First-principles data

Rh$_4$CoFe$_3$As$_8$ (space group #8) was studied in DFT-PBEsol, where its volume equals 14.1 Å³/atom.

Within DFT (r2SCAN), Y3ScGe8 (space group C222) is found to have a volume of 21.2 Å³/atom.

Within r²SCAN+D3(BJ), Zr2Ti3RuN6 (space group C2/m) is found to have a volume of 10.3 Å³/atom.

Within DFT-PBEsol, YCo2Ga2 (space group P4/nmm) is found to have a volume of 15.5 Å³/atom.